Computed values

film of Cr(110) on ZrO2(111) (baddeleyite type) by r2SCAN+rVV10 -> spacing 1.52 Å
film of Ir(001) on bixbyite-structured Sc2O3(110) by r2SCAN+rVV10 -> spacing 1.61 Å
AgGaTe2(103) [I-42d] on AgInSe2(103) [I-42d], fit 3 by r2SCAN+rVV10 (remark: not checked against measurements) -> valence offset (film less substrate) 0.46 eV, conduction offset (film less substrate) 0.74 eV
Cu2HgSiTe4(001) [I-42m] deposited on BaMg2P2(10-11) [P-3m1] by r2SCAN+rVV10 -> work of separation 0.77 J/m², shortest distance across 2.25 Å, interface dipole 0.98 eV
MgCu2/AlGaSb2(110) metal-semiconductor junction by DFT-r2SCAN -> interface energy 0.52 J/m²
Pm-3m MgPd(111) on Fdd2 Sr3P4(010) by r2SCAN+rVV10 (remark: this method failed a lab check: work of separation) -> work of separation 1.46 J/m²
TiAl(101) on NiSi(011) (MnP structure) by r2SCAN+rVV10 -> spacing 1.87 Å
P42/mnm CrO2(100) on I4/mmm Ba2PbO4(001) by r2SCAN+rVV10 with HSE06 band edges (remark: this method failed a lab check: a barrier's change between two metals on one substrate) -> electron barrier 1.59 eV, hole barrier 0.82 eV